Computed values

CHGNet 0.3.0 (machine-learned potential) gives hexagonal Ti4AlN3 (P63/mmc) (-0.8% biaxial strain in the (0001) plane) a ΔE vs. the undeformed cell of 1.040 meV atom⁻¹ and an average in-plane normal stress (+ tensile, − compressive) of -1.896 GPa.
PET-MAD-S 1.6 (machine-learned potential) predicts that B11 ZrAg (P4/nmm) has a bulk elastic modulus of 100 GPa.
DFT-LDA predicts that Pb2SSe (P4/mmm) (-2.4% biaxial strain in the (110) plane) has an average volume per atom of 25.1 Å3/atom.
PBE+U gives Gd3Au4Zn7 (Immm) an E_f of -0.50 eV atom⁻¹.